crystal  case  theory  remark  result
H-free amorphous silicon oxycarbide with 9 at.% C (Si42C10O64 model)  reaction Si-O + HF → Si-F + H-O of one molecule with one Si-O bond, at one 1.7 Å bond picked for a low transition state, with the attacked Si bonded to 3 O and 1 C, and the leaving O to 2 Si at an angle of 125° to the bond, with the molecule beside it, before it reacts  r²SCAN+rVV10  the glass is a bond-switching model  distance between the attacked Si and the leaving O 1.73 Å; distance of the molecule's fluorine atom from the attacked silicon atom 2.92 Å; distance of the transferred hydrogen atom from the molecule's fluorine atom 0.95 Å; O(leaving)–H(transferred) distance 1.79 Å
Si30C10O55H30 model of organosilicate glass (SiCOH) with a methyl-to-silicon ratio of 1:3  reaction Si-O + HCl → Si-Cl + H-O of one molecule with one Si-O bond, at one 1.62 Å bond picked as typical, with the attacked Si bonded to 4 O, and the leaving O to 2 Si at an angle of 137° to the bond, in the product  r²SCAN+rVV10  the glass is a bond-switching model  distance between the attacked Si and the leaving O 3.44 Å; distance of the molecule's chlorine atom from the attacked silicon atom 2.06 Å; distance of the transferred hydrogen atom from the molecule's chlorine atom 2.23 Å; O(leaving)–H(transferred) distance 0.96 Å
organosilicate glass (SiCOH) with one methyl group to each Si (modelled as Si22C22O33H66)  reaction Si-O + HF → Si-F + H-O of one molecule with one Si-O bond, at one 1.62 Å bond picked as typical, with the attacked Si bonded to 3 O and 1 C, and the leaving O to 2 Si at an angle of 150° to the bond, in the product  r²SCAN+rVV10  the glass is a bond-switching model  distance between the attacked Si and the leaving O 3.35 Å; distance of the molecule's fluorine atom from the attacked silicon atom 1.60 Å; distance of the transferred hydrogen atom from the molecule's fluorine atom 2.99 Å; O(leaving)–H(transferred) distance 0.97 Å
amorphous Zn2SiO4  reaction Si-O + H2O → Si-OH + H-O of one molecule with one Si-O bond, at one 1.66 Å bond picked as typical, with the attacked Si bonded to 4 O, and the leaving O to 2 Si and 1 Zn at angles of 120° and 121° to the bond, at the transition state  r²SCAN+rVV10  a learned potential made the glass; other bonds change too; the highest of 2 saddles  distance between the attacked Si and the leaving O 2.48 Å; distance of the molecule's oxygen atom from the attacked silicon atom 1.67 Å; distance of the transferred hydrogen atom from the molecule's oxygen atom 0.98 Å; O(leaving)–H(transferred) distance 2.04 Å